Crystal, Space group, Functional, Remark, Formation energy [eV per atom]
TaGaB4, "Pmmm, #47", MACE-MPA-0 (machine-learned potential), doubtful: it relaxed to a cell whose proportions differ from the given one's by over 8%, 0.0